Calculated properties

formula & space group & system & theory & remark & result \\
\hline
Y6SiTe3S2 & C2/m & - & PET-OMat-S (machine-learned potential) & - & mean atomic volume 26 Å³ per atom \\
monoclinic Al₃AsB₂P₄ & Cm & - & r²SCAN+D3(BJ) & - & mean atomic volume 17 Å³ per atom \\
monoclinic Ca₃RhSn₃(110) & C2/m & 8.4 Å slab & HISS & - & density of electronic states g(E) within roughly 0.2 eV on either side of the Fermi level 0.307 states/eV per atom \\
TiMo6Al & C2/m & neutral O interstitial, 24-atom cell, from the pure elements & DFT-PBEsol & - & E_f -1.7 eV \\
Ru2PtNiAl4 & P4mm & (110) surface, 6.4 Å film & DFT-r2SCAN & doubtful & density of electronic states g(E) within roughly 0.2 eV on either side of the Fermi level 0.406 states/eV per atom \\
Mg3Cd5Se8 & Pm & As substituting for Se (site 6 of 6), 1 in 16 & PBEsol+SOC & - & net magnetic moment of the simulation cell (spin only) 0.978 μ_B; largest local magnetic moment (spin contribution) 0.253 μ_B; maximum absolute site-resolved orbital moment m_orb 0.035 μ_B \\
Sc2Pt9Zn & P4/mmm & neutral Pt vacancy (site 4 of 4), 24-atom cell & r²SCAN+SOC & - & density of electronic states g(E) within roughly 0.4 eV on either side of the Fermi level 0.641 states/eV per atom \\
trigonal Ca₂Cl₂Te & P3̄m1 & bromine atom occupying a tellurium lattice site (Br_Te), 1 out of 6 & DFT-PBEsol & - & ΔE_sub 0.6 eV \\
tetragonal ClSbSr₄Te₂(100) & I4/mmm & 16.3 Å slab & PBEsol+D3(BJ) & - & ionization energy 3.3 eV \\
monoclinic Ge₂SiZr₃ & C2/c & - & DFT-PBEsol & - & calculated E_gap 0.0 eV \\
triclinic Ag₁₂Au₄FeMn & P1̄ & - & PBEsol+DMFT & - & maximum long-time d-shell magnetic moment in the paramagnetic phase 3.826 μ_B; max. instantaneous d moment 3.903 μ_B \\
PtCuAl & P-3m1 & Ni substituting for Pt, 1 in 12 & DFT-HSE06 & - & ΔE_sub 1.2 eV \\